Calculated properties

compound, space group, case, theory, remark, result
rhombohedral LaAlO3, -, "nitrogen–strontium complex (N_O–Sr_La), charge +2, atom: Sr with 11 O at 2.54 to 3.04 Å, 1 N at 2.64 Å and 2 Al at 3.16 to 3.21 Å, part of the defect", HSE06 ΔSCF on r2SCAN geometries, "such values missed their lab check, which had only other elements", Sr 3d core-level binding energy shift relative to substitutional Sr on the La site in charge state -1 0.55 eV
ordered Hf0.5Zr0.5O2, "Pc, No. 7", "silicon–strontium complex (Si_Hf–Sr_Hf), polar orthorhombic phase, Hf and Zr in alternate (001) planes, charge -2, atom: Sr with 8 O at 2.35 to 3.02 Å, part of the defect", r2SCAN ΔSCF, "such values missed their lab check, which had only other elements", Sr 3d core-level binding energy shift relative to substitutional Sr on the Hf site in charge state -2 0.58 eV; initial-state Sr 3d binding-energy shift with respect to the Sr_Hf defect with charge -2 0.57 eV; final-state relaxation contribution to the Sr 3d BE shift (reference: Sr on the Hf sublattice at charge -2) 0.01 eV